Calculated properties

[r2SCAN+rVV10 with HSE06 band edges] defect chalcopyrite zinc aluminum telluride, tellurium-site vacancy (V_Te), in the growth that favours it most (remark: further charges may be stable): E_f(q = +2, EF = E_VBM) = 0.82 eV, E_f(q = +1, EF = E_VBM) = 2.15 eV, E_f(q = 0, EF = E_VBM) = 1.95 eV, E_f(q = -1, EF = E_VBM) = 3.68 eV, E_f(q = -2, EF = E_VBM) = 5.27 eV
[DFT (r2SCAN)] RhIr3 (I4/mmm), (101) surface, a half-occupied layer of Rh termination above Ir: surface relaxation Δz of the outer Rh atoms (relative to the slab center, outward positive) = -0.19 Å